Crystal & Case & Functional & Remark & Result \\
\hline
SiO$_{2}$ (amorphous, dried, strained exposed Si, 1.4 free OH/nm²) & reaction PH3 → PH2* + H* (opening one of the surface's Si-O bonds), 1.45 nm² supercell, gas pressure 10 Pa & transition-state theory on optB88-vdW//r²SCAN+rVV10 & r2SCAN+rVV10 missed its lab check on sticking probabilities; one patch of a glass that a learned potential made; the product can fall back, so it assumes a further step that takes 1 s; the slab has a lower form; with estimated vibrations & base-10 logarithm of the per-site net rate in s⁻¹ at 150 °C, assuming no competing reactions -5.0; base-10 logarithm of the per-site net rate in s⁻¹ at 250 °C, assuming no competing reactions -5.1; base-10 logarithm of the per-site net rate in s⁻¹ at 350 °C, assuming no competing reactions -6.0; base-10 logarithm of the per-site net rate in s⁻¹ at 450 °C, assuming no competing reactions -6.7 \\
bare Mo(110) surface & reaction MoO2Cl2 → MoO2Cl* + Cl* at a full inhibitor layer of (diethylamino)trimethylsilane (bound by SiMe3(NEt2) → C4H10N* + SiC3H9*; 1.3 per nm²), 1.54 nm² supercell, gas pressure 10 Pa & transition-state theory on rev-vdW-DF2//r²SCAN+rVV10 & not checked against measurements; a lower path may exist; from a constrained structure, not a true saddle; the inhibitors move aside, over an unknown barrier; the top may be a constrained point on the way into the layer; with estimated vibrations & base-10 logarithm of the per-site net rate in s⁻¹ at 250 °C, assuming no competing reactions 1.3; base-10 logarithm of the per-site net rate in s⁻¹ at 400 °C, assuming no competing reactions 0.9; base-10 logarithm of the per-site net rate in s⁻¹ at 550 °C, assuming no competing reactions 0.7 \\
bare W(110) surface & reaction HfCp(NMe2)3 → C11H22HfN3* + H* (by C-H scission; HfCp(NMe2)3 = (cyclopentadienyl)tris(dimethylamido)hafnium) at a full inhibitor layer of isopropanol (bound by iPrOH → C3H7O* + ½ H2; 4.0 per nm²), less one molecule per cell,, 1.48 nm² supercell, gas pressure 10 Pa & transition-state theory on rev-vdW-DF2//r²SCAN+rVV10 & not checked against measurements; a structure isn't fully relaxed; an unconfirmed saddle; assumes that the H is carried off; with estimated vibrations & base-10 logarithm of the per-site net rate in s⁻¹ at 150 °C, assuming no competing reactions -11.7; base-10 logarithm of the per-site net rate in s⁻¹ at 250 °C, assuming no competing reactions -10.9; base-10 logarithm of the per-site net rate in s⁻¹ at 350 °C, assuming no competing reactions -10.2 \\
a-Al$_{2}$O$_{3}$ slab with 7.2 surface OH per nm² & reaction O-H* + MoO2Cl2 → O-MoO2Cl* + HCl at a full inhibitor layer of ethanethiol (bound by EtSH + OH* → C2H5S* + H2O; 4.5 per nm²), less one molecule per cell,, 1.11 nm² supercell, gas pressure 10 Pa & transition-state theory on HSE06-D3(BJ)//r²SCAN+rVV10 & not checked against measurements; one patch of a glass that a learned potential made; the slab has a lower form; with estimated vibrations & base-10 logarithm of the per-site net rate in s⁻¹ at 250 °C, assuming no competing reactions 4.2; base-10 logarithm of the per-site net rate in s⁻¹ at 400 °C, assuming no competing reactions 3.9; base-10 logarithm of the per-site net rate in s⁻¹ at 550 °C, assuming no competing reactions 3.3 \\
bare TiN(100) & reaction TiCl4 → TiCl3* + Cl* at a full inhibitor layer of butanethiol (bound by BuSH → C4H9S* + ½ H2; 5.6 per nm²), 1.78 nm² cell, gas at 10 Pa & transition-state theory on rev-vdW-DF2//r²SCAN+rVV10 & not checked against measurements; from a constrained structure, not a true saddle; other bonds change too; the inhibitors move aside, over an unknown barrier; the product can fall back, so it assumes a further step that takes 1 s; the reference layer relaxed to a lower form; the top may be a constrained point on the way into the layer; with estimated vibrations & base-10 logarithm of the per-site net rate in s⁻¹ at 150 °C, assuming no competing reactions -31.2; base-10 logarithm of the per-site net rate in s⁻¹ at 250 °C, assuming no competing reactions -25.7; base-10 logarithm of the per-site net rate in s⁻¹ at 350 °C, assuming no competing reactions -23.5 \\
a-Ta$_{2}$O$_{5}$ slab with 4.7 surface OH per nm² & reaction O-H* + Ru(EtCp)(dmpd) → O-Ru(EtCp)* + Hdmpd (Ru(EtCp)(dmpd) = (2,4-dimethylpentadienyl)(ethylcyclopentadienyl)ruthenium), 1.27 nm² supercell, gas pressure 10 Pa & transition-state theory on r²SCAN+rVV10 & this method missed its lab check on sticking probabilities; a lower path may exist; one patch of a glass that a learned potential made; the product can fall back, so it assumes a further step that takes 1 s; the saddle may be that of another motion; the slab has a lower form; with estimated vibrations & base-10 logarithm of the per-site net rate in s⁻¹ at 150 °C, assuming no competing reactions -5.5; base-10 logarithm of the per-site net rate in s⁻¹ at 250 °C, assuming no competing reactions -4.6; base-10 logarithm of the per-site net rate in s⁻¹ at 350 °C, assuming no competing reactions -3.1; base-10 logarithm of the per-site net rate in s⁻¹ at 450 °C, assuming no competing reactions -2.0 \\
bare Ru(0001) surface & reaction RuO4 → RuO3* + O* at a full inhibitor layer of HCOOH (bound by HCOOH → CHO2* + ½ H2; 7.6 per nm²), 1.57 nm² supercell, gas pressure 10 Pa & transition-state theory on r²SCAN+rVV10 & not checked against measurements; from a constrained structure, not a true saddle; other bonds change too; the product can fall back, so it assumes a further step that takes 1 s; the top may be a constrained point on the way into the layer; with estimated vibrations & base-10 logarithm of the per-site net rate in s⁻¹ at 150 °C, assuming no competing reactions -3.6; base-10 logarithm of the per-site net rate in s⁻¹ at 250 °C, assuming no competing reactions -2.9; base-10 logarithm of the per-site net rate in s⁻¹ at 350 °C, assuming no competing reactions -3.1 \\
bare Cu(111) surface & reaction Ru(tmm)(CO)3 → Ru(CO)3* + tmm* (Ru(tmm)(CO)3 = tricarbonyl(trimethylenemethane)ruthenium) at a full inhibitor layer of butanethiol (bound by BuSH → C4H9S* + ½ H2; 6.1 per nm²), 1.48 nm² supercell, gas pressure 10 Pa & transition-state theory on rev-vdW-DF2//r²SCAN+rVV10 & not checked against measurements; a surface atom is drawn up, over an unknown barrier; from a constrained structure, not a true saddle; its electronic state is in doubt; the final products' energy is unknown; with estimated vibrations & base-10 logarithm of the per-site net rate in s⁻¹ at 150 °C, assuming no competing reactions -53.8; base-10 logarithm of the per-site net rate in s⁻¹ at 250 °C, assuming no competing reactions -43.6; base-10 logarithm of the per-site net rate in s⁻¹ at 350 °C, assuming no competing reactions -36.6 \\
amorphous MoO3 with 4.1 OH per nm² (a model of molybdenum's native oxide) & reaction O-H* + HfCl4 → O-HfCl3* + HCl at a full inhibitor layer of aniline (bound by aniline + OH* → C6H6N* + H2O; 2.7 per nm²), 1.46 nm² cell, gas at 10 Pa & transition-state theory on rev-vdW-DF2//r²SCAN+rVV10 & not checked against measurements; a structure isn't fully relaxed; from a constrained structure, not a true saddle; one patch of a glass that a learned potential made; with estimated vibrations & base-10 logarithm of the per-site net rate in s⁻¹ at 150 °C, assuming no competing reactions 4.2; base-10 logarithm of the per-site net rate in s⁻¹ at 250 °C, assuming no competing reactions 4.1; base-10 logarithm of the per-site net rate in s⁻¹ at 350 °C, assuming no competing reactions 3.8 \\
bare Co(0001) & reaction Hf(NMe2)4 → Hf(NMe2)3* + NMe2* (Hf(NMe2)4 = tetrakis(dimethylamido)hafnium) at a full inhibitor layer of ethanol (bound by EtOH → C2H5O* + ½ H2; 5.4 per nm²), less one molecule per cell,, 1.47 nm² cell, gas at 10 Pa & transition-state theory on r²SCAN+rVV10 & not checked against measurements; an unconfirmed saddle; the product can fall back, so it assumes a further step that takes 1 s; the reference layer relaxed to a lower form; with estimated vibrations & base-10 logarithm of the per-site net rate in s⁻¹ at 150 °C, assuming no competing reactions -32.9; base-10 logarithm of the per-site net rate in s⁻¹ at 250 °C, assuming no competing reactions -30.1; base-10 logarithm of the per-site net rate in s⁻¹ at 350 °C, assuming no competing reactions -28.2 \\
bare Pt(111) surface & reaction Hf(NMe2)4 → C8H23HfN4* + H* (by C-H scission; Hf(NMe2)4 = tetrakis(dimethylamido)hafnium) at a full inhibitor layer of ethanol (bound by EtOH → C2H5O* + ½ H2; 4.2 per nm²), less one molecule per cell,, 1.67 nm² supercell, gas pressure 10 Pa & transition-state theory on optB88-vdW//r²SCAN+rVV10 & not checked against measurements; assumes that the H is carried off; from a constrained structure, not a true saddle; with estimated vibrations & base-10 logarithm of the per-site net rate in s⁻¹ at 150 °C, assuming no competing reactions 4.1; base-10 logarithm of the per-site net rate in s⁻¹ at 250 °C, assuming no competing reactions 4.1; base-10 logarithm of the per-site net rate in s⁻¹ at 350 °C, assuming no competing reactions 4.0 \\
a-HfO$_{2}$ slab with 6.7 surface OH per nm² & reaction HfCl4 → HfCl3* + Cl* at a full inhibitor layer of acetic acid (bound by AcOH + OH* → C2H3O2* + H2O; 6.7 per nm²), less one molecule per cell,, 1.19 nm² supercell, gas pressure 10 Pa & transition-state theory on optB88-vdW//r²SCAN+rVV10 & not checked against measurements; one patch of a glass that a learned potential made; the product can fall back, so it assumes a further step that takes 1 s; with estimated vibrations & base-10 logarithm of the per-site net rate in s⁻¹ at 150 °C, assuming no competing reactions -14.0; base-10 logarithm of the per-site net rate in s⁻¹ at 250 °C, assuming no competing reactions -11.2; base-10 logarithm of the per-site net rate in s⁻¹ at 350 °C, assuming no competing reactions -10.2 \\
amorphous Si3N4 with 4.3 NH2 and 4.3 NH per nm² & reaction N-H* + MoO2Cl2 → N-MoO2Cl* + HCl at a full inhibitor layer of hexafluoroacetylacetone (enol) (bound by Hhfac + NH2* → C5HO2F6* + NH3; 1.7 per nm²), 1.16 nm² cell, gas at 10 Pa & transition-state theory on r²SCAN+rVV10 & not checked against measurements; its edge-sharing tetrahedra may be unusually reactive; one patch of a glass that a learned potential made; the slab has a lower form; with estimated vibrations & base-10 logarithm of the per-site net rate in s⁻¹ at 250 °C, assuming no competing reactions -5.5; base-10 logarithm of the per-site net rate in s⁻¹ at 400 °C, assuming no competing reactions -4.5; base-10 logarithm of the per-site net rate in s⁻¹ at 550 °C, assuming no competing reactions -3.9 \\
bare C54 TiSi$_{2}$(001) surface & reaction Si(nPr)(OMe)3 → C6H15O3Si* + H* (by C-H scission; Si(nPr)(OMe)3 = trimethoxy(propyl)silane), 1.57 nm² supercell, gas pressure 10 Pa & transition-state theory on rev-vdW-DF2//r²SCAN+rVV10 & this method missed its lab check on sticking probabilities; a lower, reacted state exists; assumes that the H is carried off; includes a rearrangement of the surface; the slab has a lower form; with estimated vibrations & base-10 logarithm of the per-site net rate in s⁻¹ at 150 °C, assuming no competing reactions 0.7; base-10 logarithm of the per-site net rate in s⁻¹ at 250 °C, assuming no competing reactions 2.8; base-10 logarithm of the per-site net rate in s⁻¹ at 350 °C, assuming no competing reactions 3.0; base-10 logarithm of the per-site net rate in s⁻¹ at 450 °C, assuming no competing reactions 1.9 \\
amorphous WO$_{3}$ with an OH density of 4.1 nm⁻², as a model of native W oxide & reaction BuPO3H2 → PC4H11O3(H)* (in which the surface's O-H bond parts, with what it took from the surface in brackets; BuPO3H2 = butylphosphonic acid), 1.46 nm² supercell, gas pressure 10 Pa & transition-state theory on optB88-vdW//r²SCAN+rVV10 & r2SCAN+rVV10 missed its lab check on sticking probabilities; no saddle was found; one patch of a glass that a learned potential made; the product can fall back, so it assumes a further step that takes 1 s & base-10 logarithm of the per-site net rate in s⁻¹ at 150 °C, assuming no competing reactions 4.2; base-10 logarithm of the per-site net rate in s⁻¹ at 250 °C, assuming no competing reactions 0.5; base-10 logarithm of the per-site net rate in s⁻¹ at 350 °C, assuming no competing reactions -2.2; base-10 logarithm of the per-site net rate in s⁻¹ at 450 °C, assuming no competing reactions -4.3 \\
2×1-reconstructed Si(100) with both atoms of each dimer terminated by one H apiece & reaction [C4H9O3P]H* + MoCl5 → [C4H9O3P]MoCl4* + HCl at a full inhibitor layer of butylphosphonic acid (bound by BuPO3H2 + H* → PC4H10O3* + H2; 5.1 per nm²), less one molecule per cell,, 1.18 nm² supercell, gas pressure 10 Pa & transition-state theory on rev-vdW-DF2//r²SCAN+rVV10 & not checked against measurements; from a constrained structure, not a true saddle; the true top may be higher; with estimated vibrations & base-10 logarithm of the per-site net rate in s⁻¹ at 250 °C, assuming no competing reactions -3.1; base-10 logarithm of the per-site net rate in s⁻¹ at 400 °C, assuming no competing reactions -2.4; base-10 logarithm of the per-site net rate in s⁻¹ at 550 °C, assuming no competing reactions -1.9 \\